DFT results

With mBEEF, we obtain for KFrBrCl [No. 10] (remark: doubtful) a hole mass (harmonic mean over directions) of 1.811 m_e.

With SevenNet-0 (machine-learned potential), we obtain for GeSe2 (germanium diselenide) [No. 152] a volume of 28.3 Å³/atom.